Calculated properties

| crystal | space group | method | result |
|---|---|---|---|
| Y6C2O3N | No. 12 | DFT-r2SCAN | elastic constant C11 300 GPa; elastic constant C12 77.0 GPa; elastic constant C13 77.6 GPa; elastic constant C22 300 GPa; elastic constant C23 78.0 GPa; elastic constant C33 271 GPa |
| Co3Ni | No. 59 | DFT-r2SCAN | elastic constant C44 96.4 GPa; elastic constant C55 96.7 GPa; elastic constant C66 103 GPa |
| La2Pd2Cu3 | No. 12 | DFT-r2SCAN | elastic constant C44 36.3 GPa; elastic constant C55 14.1 GPa; elastic constant C66 19.1 GPa; elastic constant C15 -14.1 GPa; elastic constant C25 -2.5 GPa; elastic constant C35 -9.6 GPa |
| MnTi4N5 | I4/mmm | DFT-r2SCAN | elastic constant C11 523 GPa; elastic constant C12 164 GPa; elastic constant C13 143 GPa; elastic constant C33 475 GPa; elastic constant C44 170 GPa; elastic constant C66 218 GPa |
| YMn4B4 | No. 13 | DFT-r2SCAN | elastic constant C11 278 GPa; elastic constant C12 36.9 GPa; elastic constant C13 120 GPa; elastic constant C22 471 GPa; elastic constant C23 27.8 GPa; elastic constant C33 316 GPa |
| CaCu4Zn | No. 216 | DFT-r2SCAN | elastic constant C11 128 GPa; elastic constant C12 80.8 GPa; elastic constant C44 31.0 GPa |
| Sc3Fe2Ge4 | No. 2 | DFT-r2SCAN | elastic constant C44 53.5 GPa; elastic constant C55 60.9 GPa; elastic constant C66 84.9 GPa; elastic constant C14 7.0 GPa; elastic constant C15 0.8 GPa; elastic constant C16 -6.2 GPa |
| Ba2Mg(BO3)2 | No. 166 | DFT-r2SCAN | elastic constant C11 230 GPa; elastic constant C12 111 GPa; elastic constant C13 46.1 GPa; elastic constant C33 111 GPa; elastic constant C44 14.0 GPa; elastic constant C14 20.8 GPa |
| CaY5Al3 | No. 193 | DFT-r2SCAN | elastic constant C11 104 GPa; elastic constant C12 44.3 GPa; elastic constant C13 21.4 GPa; elastic constant C33 97.3 GPa; elastic constant C44 40.0 GPa |
| ScSe2 | No. 12 | DFT-r2SCAN | elastic constant C11 62.1 GPa; elastic constant C12 20.4 GPa; elastic constant C13 20.4 GPa; elastic constant C22 96.4 GPa; elastic constant C23 17.6 GPa; elastic constant C33 155 GPa |
| Ta4VMo3 | Pmmm | DFT-r2SCAN | elastic constant C44 104 GPa; elastic constant C55 57.7 GPa; elastic constant C66 64.8 GPa |
| CaAl2Si2O8 | P-1 | DFT-r2SCAN | elastic constant C24 4.0 GPa; elastic constant C25 7.1 GPa; elastic constant C26 6.7 GPa; elastic constant C34 -7.6 GPa; elastic constant C35 17.4 GPa; elastic constant C36 -6.6 GPa |
| C18H32N4O4 | No. 2 | r2SCAN+rVV10 | elastic constant C45 2.0 GPa; elastic constant C46 -1.5 GPa; elastic constant C56 -3.3 GPa |
| La4Co4Ga | C2/m | DFT-r2SCAN | elastic constant C44 9.6 GPa; elastic constant C55 17.1 GPa; elastic constant C66 16.6 GPa; elastic constant C15 -6.9 GPa; elastic constant C25 -1.5 GPa; elastic constant C35 -9.1 GPa |
| CdC2O4·3H2O | No. 2 | r2SCAN+rVV10 | elastic constant C24 -3.6 GPa; elastic constant C25 6.5 GPa; elastic constant C26 -2.9 GPa; elastic constant C34 -2.1 GPa; elastic constant C35 7.6 GPa; elastic constant C36 -4.3 GPa |
| Ti3AuC2 | P63/mmc | DFT-r2SCAN | elastic constant C11 357 GPa; elastic constant C12 116 GPa; elastic constant C13 102 GPa; elastic constant C33 352 GPa; elastic constant C44 61.7 GPa |
| CuNbO3 | No. 12 | DFT-r2SCAN | elastic constant C46 -6.6 GPa |
| AlNb3(PO4)6 | No. 146 | DFT-r2SCAN | elastic constant C15 2.9 GPa |
| BaZnAsO | No. 164 | DFT-r2SCAN | elastic constant C11 106 GPa; elastic constant C12 55.3 GPa; elastic constant C13 36.4 GPa; elastic constant C33 113 GPa; elastic constant C44 27.3 GPa; elastic constant C14 -6.0 GPa |
| Gd6Mg23C | Fm-3m | DFT-r2SCAN | elastic constant C11 64.5 GPa; elastic constant C12 31.0 GPa; elastic constant C44 36.4 GPa |
| Mn2CrO5 | No. 13 | r2SCAN+U | elastic constant C46 3.9 GPa |
| Y2Co2SnGeC | No. 8 | DFT-r2SCAN | elastic constant C46 5.8 GPa |
| Ca3YRhO6 | No. 167 | DFT-r2SCAN | elastic constant C11 177 GPa; elastic constant C12 92.6 GPa; elastic constant C13 83.0 GPa; elastic constant C33 289 GPa; elastic constant C44 71.8 GPa; elastic constant C14 17.1 GPa |
| SrMg4Ag2 | P42/mnm | DFT-r2SCAN | elastic constant C11 56.3 GPa; elastic constant C12 32.3 GPa; elastic constant C13 38.7 GPa; elastic constant C33 65.1 GPa; elastic constant C44 32.8 GPa; elastic constant C66 24.5 GPa |